DFT results

4H-SiC(0001):OH, with a 1:1 ratio of OH to top-layer Si atoms, ordered monolayer of the silanetriol C6H7F9O3Si (O-H* + R-Si(OH)3 → O-Si(OH)2R* + H2O, R = 1H,1H,2H,2H-perfluorohexyl), areal density 3.49 nm⁻², 2-molecule supercell / rev-vdW-DF2 (remark: this kind of calculation missed its lab check; on the hexagonally stacked one of this polytype's two terraces; the silanes aren't cross-linked) / monolayer thickness (from the uncoated surface's top atom to the molecules', not counting H): 9.4 Å
Ni(111) (clean surface), ordered monolayer of the thiol C11H24S (R-SH → RS* + ½ H2, R = undecyl), areal density 4.81 nm⁻², 1-molecule supercell / rev-vdW-DF2 (remark: this kind of calculation missed its lab check) / monolayer thickness (from the uncoated surface's top atom to the molecules', not counting H): 13.6 Å
bare RuO2(110), ordered monolayer of the carboxylic acid C19H38O2 (R-COOH → RCOO* + H*, R = octadecyl, H* on a surface anion), 3.4 molecules per nm², 2 per cell / rev-vdW-DF2 (remark: this kind of calculation missed its lab check; r2SCAN+rVV10's magnetism here may be an artefact; without spin, though the layer may be magnetic) / monolayer thickness (from the uncoated surface's top atom to the molecules', not counting H): 15.4 Å
clean alpha-Al<sub>2</sub>O<sub>3</sub> (1-102), ordered monolayer of the sulfonic acid C8H18O3S (R-SO3H → RSO3* + H*, R = octyl, H* on a surface anion), areal density 2.74 nm⁻², 2-molecule supercell / rev-vdW-DF2 (remark: this kind of calculation missed its lab check) / monolayer thickness (from the uncoated surface's top atom to the molecules', not counting H): 7.4 Å
clean (001) surface of tetragonal, β-Mo<sub>2</sub>N-structured W<sub>2</sub>N, ordered monolayer of the carboxylic acid C7H6O2 (R-COOH → RCOO* + ½ H2, R = phenyl), areal density 3.64 nm⁻², 2-molecule supercell / rev-vdW-DF2 (remark: this kind of calculation missed its lab check; a carboxylate has bent over, and binds through its carbon too; a ring has leant over, and binds through its carbons) / monolayer thickness (from the uncoated surface's top atom to the molecules', not counting H): 5.1 Å
uncoated wurtzite-phase ZnO (10-10), ordered monolayer of the carboxylic acid C13H10O2 (R-COOH → RCOO* + H*, R = biphenyl-4-yl, H* on a surface anion), areal density 2.98 nm⁻², 1-molecule supercell / rev-vdW-DF2 (remark: this kind of calculation missed its lab check) / monolayer thickness (from the uncoated surface's top atom to the molecules', not counting H): 7.7 Å
pristine (010) surface of β-Ga<sub>2</sub>O<sub>3</sub>, ordered monolayer of the amine C18H39N (R-NH2 → RNH2*, R = octadecyl), areal density 4.37 nm⁻², 3-molecule supercell / rev-vdW-DF2 (remark: this kind of calculation missed its lab check; includes a rearrangement of the surface) / monolayer thickness (from the uncoated surface's top atom to the molecules', not counting H): 19.0 Å
bare rutile SnO2(110), ordered monolayer of the alcohol C4H10O (R-OH → RO* + H*, R = butyl, H* on a surface anion), 3.11 molecules per nm², 2 per cell / rev-vdW-DF2 (remark: this kind of calculation missed its lab check; sensitive to the slab's thickness) / monolayer thickness (from the uncoated surface's top atom to the molecules', not counting H): 3.5 Å
bare ZrN(100), ordered monolayer of the thiol C18H38S (R-SH → RS* + ½ H2, R = octadecyl), 3.18 molecules per nm², 1 per cell / rev-vdW-DF2 (remark: this kind of calculation missed its lab check) / monolayer thickness (from the uncoated surface's top atom to the molecules', not counting H): 14.7 Å
bare tetragonal SrTiO3(001), SrO-ended, ordered monolayer of the alcohol C18H38O (R-OH → RO* + H*, R = octadecyl, H* on a surface anion), areal density 3.3 nm⁻², 1-molecule supercell / rev-vdW-DF2 (remark: this kind of calculation missed its lab check) / monolayer thickness (from the uncoated surface's top atom to the molecules', not counting H): 14.9 Å
bare WC(0001), ending in W, ordered monolayer of the carboxylic acid C19H38O2 (R-COOH → RCOO* + ½ H2, R = octadecyl), areal density 3.9 nm⁻², 2-molecule supercell / rev-vdW-DF2 (remark: this kind of calculation missed its lab check; a carboxylate has bent over, and binds through its carbon too) / monolayer thickness (from the uncoated surface's top atom to the molecules', not counting H): 18.6 Å
α-quartz SiO2(10-10) with 7.6 vicinal silanols per nm², ordered monolayer of the silanetriol C6H8O3Si (O-H* + R-Si(OH)3 → O-Si(OH)2R* + H2O, R = phenyl), areal density 3.82 nm⁻², 2-molecule supercell / rev-vdW-DF2 (remark: this kind of calculation missed its lab check; the silanes aren't cross-linked) / monolayer thickness (from the uncoated surface's top atom to the molecules', not counting H): 5.6 Å
bare monoclinic HfO2(001), ordered monolayer of the thiol C6HF5S (R-SH → RS* + H*, R = pentafluorophenyl, H* on a surface anion), 2.53 molecules per nm², 2 per cell / rev-vdW-DF2 (remark: this kind of calculation missed its lab check; includes a rearrangement of the surface) / monolayer thickness (from the uncoated surface's top atom to the molecules', not counting H): 4.8 Å
Pt(111) (clean surface), ordered monolayer of the thiol C12H23F3S (R-SH → RS* + ½ H2, R = 12,12,12-trifluorododecyl), areal density 4.28 nm⁻², 2-molecule supercell / rev-vdW-DF2 (remark: this kind of calculation missed its lab check) / monolayer thickness (from the uncoated surface's top atom to the molecules', not counting H): 14.6 Å
Co(0001) (clean surface), ordered monolayer of the phosphonic acid C12H24F3O3P (R-PO(OH)2 → RPO3H* + ½ H2, R = 12,12,12-trifluorododecyl), areal density 3.17 nm⁻², 1-molecule supercell / rev-vdW-DF2 (remark: this kind of calculation missed its lab check) / monolayer thickness (from the uncoated surface's top atom to the molecules', not counting H): 12.3 Å
Ti(0001) (clean surface), ordered monolayer of the thiol C12H26S (R-SH → RS* + ½ H2, R = dodecyl), areal density 4.49 nm⁻², 1-molecule supercell / rev-vdW-DF2 (remark: this kind of calculation missed its lab check; r2SCAN+rVV10's magnetism here may be an artefact; without spin, though the layer may be magnetic) / monolayer thickness (from the uncoated surface's top atom to the molecules', not counting H): 13.9 Å
Al(111) (clean surface), ordered monolayer of the carboxylic acid C12H22O2 (R-COOH → RCOO* + ½ H2, R = undec-10-enyl), areal density 4.84 nm⁻², 1-molecule supercell / rev-vdW-DF2 (remark: this kind of calculation missed its lab check) / monolayer thickness (from the uncoated surface's top atom to the molecules', not counting H): 14.4 Å
Nb(110) (clean surface), ordered monolayer of the phosphonic acid C8H19O3P (R-PO(OH)2 → RPO3H* + ½ H2, R = octyl), areal density 4.34 nm⁻², 1-molecule supercell / rev-vdW-DF2 (remark: this kind of calculation missed its lab check) / monolayer thickness (from the uncoated surface's top atom to the molecules', not counting H): 11.3 Å
Ir(111) (clean surface), ordered monolayer of the amine C4H11N (R-NH2 → RNH2*, R = butyl), areal density 3.93 nm⁻², 1-molecule supercell / rev-vdW-DF2 (remark: this kind of calculation missed its lab check) / monolayer thickness (from the uncoated surface's top atom to the molecules', not counting H): 5.4 Å
pristine AlN(10-10), ordered monolayer of the thiol C2H6S (R-SH → RS* + H*, R = ethyl, H* on a surface anion), areal density 2.59 nm⁻², 2-molecule supercell / rev-vdW-DF2 (remark: this kind of calculation missed its lab check) / monolayer thickness (from the uncoated surface's top atom to the molecules', not counting H): 3.8 Å
bare Rh(111), ordered monolayer of the alcohol C8H18O (R-OH → RO* + ½ H2, R = octyl), 5.36 molecules per nm², 1 per cell / rev-vdW-DF2 (remark: this kind of calculation missed its lab check) / monolayer thickness (from the uncoated surface's top atom to the molecules', not counting H): 11.3 Å
Mo(110) (clean surface), ordered monolayer of the phosphonic acid C11H26NO3P (R-PO(OH)2 → RPO3H* + ½ H2, R = 11-aminoundecyl), areal density 3.58 nm⁻², 1-molecule supercell / rev-vdW-DF2 (remark: this kind of calculation missed its lab check) / monolayer thickness (from the uncoated surface's top atom to the molecules', not counting H): 12.2 Å
bare hexagonal La2O3(0001), ordered monolayer of the thiol C4H10S (R-SH → RS* + H*, R = butyl, H* on a surface anion), 4.99 molecules per nm², 2 per cell / rev-vdW-DF2 (remark: this kind of calculation missed its lab check; includes a rearrangement of the surface) / monolayer thickness (from the uncoated surface's top atom to the molecules', not counting H): 6.6 Å
pristine TiN(100), ordered monolayer of the carboxylic acid C19H38O2 (R-COOH → RCOO* + ½ H2, R = octadecyl), areal density 3.74 nm⁻², 1-molecule supercell / rev-vdW-DF2 (remark: this kind of calculation missed its lab check) / monolayer thickness (from the uncoated surface's top atom to the molecules', not counting H): 18.0 Å